Calculated properties

NbMoW2Ru4Co8 [I4mm], at a pressure of 5 GPa
functional: GGA-PBEsol
near-Fermi-level density of states (DOS, window half-width ≈ 0.4 eV): 0.871 states/eV per atom